First-principles data

We ran HSE06 on Zn at the Pt position (ZnPt) in RhPtSi [F-43m] (site fraction 1/8) and found that its density of states within about 0.4 eV of the Fermi level is 0.208 states/eV per atom.

When Zr at the Au position (ZrAu) in α-TiAu (Zr doping level: 25%) is calculated with r2SCAN+rVV10, the density of states within about 0.4 eV of the Fermi level is 1.050 states/eV per atom.